Calculations on the (3 0 1) surface of Hf$_{2}$ZrSi$_{2}$ (P4/mbm) with r²SCAN yield a surface energy of 2.24 J/m².
Calculations on the (0 0 1) surface of In$_{31}$RuTe$_{16}$Se$_{32}$ (Cm) with r2SCAN+rVV10 (remark: may be polar) yield a surface energy of 0.49 J/m².
With r²SCAN, we obtain for the (1 0 7) surface of Fe$_{4}$Co (I4/mmm) a surface energy of 2.72 J/m².
Calculations on the (331) surface of Mg3ZnSe4 (P-43m) with r2SCAN+rVV10 yield a surface energy of 0.76 J/m².